We ran HISS on K on Ga's site in wurtzite GaN [P63mc] (net spin 0 μB at charge +2 and 1 μB at charge +1) (remark: the spin is unsure; may be a broken-symmetry spin state) and found that its mass-weighted displacement ΔQ between the charge states (+2/+1) is 2.31 amu^½ Å and its largest displacement of an atom between the charge states (+2/+1) is 0.18 Å.
We ran HSE on the boron-vacancy pair (BSi–VC) in 4H-silicon carbide (hk configuration, C(h) and Si(k) sites, total magnetic moment 1 μ_B for q = 0 and 0 μ_B for q = -1) and found that its mass-weighted displacement ΔQ between the charge states (0/-1) is 1.67 amu^½ Å and its largest displacement of an atom between the charge states (0/-1) is 0.22 Å.
We ran HSE on an iron atom occupying a silicon lattice site (FeSi) in low quartz (silica) (total magnetization (μB): 3 for q = +1, 4 for q = 0) and found that its mass-weighted displacement ΔQ between the charge states (+1/0) is 2.24 amu^½ Å and its largest displacement of an atom between the charge states (+1/0) is 0.20 Å.
We ran HSE on an interstitial oxygen atom (Oᵢ) in β-silicon nitride (total magnetization (μB): 0 for q = 0, 1 for q = -1) (remark: one charge is never the lowest (negative U)) and found that its mass-weighted displacement ΔQ between the charge states (0/-1) is 2.53 amu^½ Å and its largest displacement of an atom between the charge states (0/-1) is 0.43 Å.